Simulation summary

According to HISS, ZnGaSnSb₃ (space group Imm2) (remark: doubtful) has a calculated smallest direct gap of 0.568 eV.

At the PBEsol level, Ti₄AlSnC₂ (space group P-6m2) shows a volume of 14.1 Å³ per atom.